Calculated properties

| formula | space group | theory | DOS near E_F (about ±0.2 eV) [states/eV per atom] | spin polarisation in the vicinity of the Fermi level [%] | maximum local spin moment [μ_B] |
|---|---|---|---|---|---|
| Co7W | P4/mmm, tetragonal | LDA | 1.142 | -35.31 | 1.715 |